Computed values

Formula, Case, Method, Remark, C_Q(⁶⁷Zn) [MHz], Asymmetry ηQ of the quadrupole coupling tensor
a-InGaZnO4 at a low density of 4.75 g/cm³, "Zn atom (with a share of the trapped electrons; neighbours O at 1.99, 2.00 and 2.04 Å; nearest metal Zn at 2.35 Å; 2.98 Å from the defect) at an O vacancy holding one H (charge -1; as H on metal; the missing O was bonded to 1 In, 2 Ga and 1 Zn; nearest metals Ga at 1.9 Å, Ga at 2.2 Å, In at 2.3 Å, Ga at 2.9 Å and Zn at 3.0 Å)", HSE06 on r2SCAN geometries, "such values missed their lab check; a learned potential made the glass; metals trap two of the electrons, and in HSE06 such forms are almost never as stable as charge +1", 14.4, 0.77